HfZr2Ru5Si2 (P4/mbm, No. 127); r2SCAN; lightness (L*): 78; CIELAB a* (+ red, − green): 1; CIELAB b*: 1; chroma in the CIE L*a*b* colour space: 2
TlCuAsSe3 (P21/m, No. 11); r2SCAN+rVV10; lightness (L*): 73; CIELAB a* (+ red, − green): -2; CIELAB b*: -4; chroma in the CIE L*a*b* colour space: 5
NbIr7 (Fm-3m); r2SCAN; lightness (L*): 86; CIELAB a* (+ red, − green): -1; CIELAB b*: 2; chroma in the CIE L*a*b* colour space: 2
NbWMo2 (F-43m); r2SCAN; lightness (L*): 81; CIELAB a* (+ red, − green): 2; CIELAB b*: -1; chroma in the CIE L*a*b* colour space: 2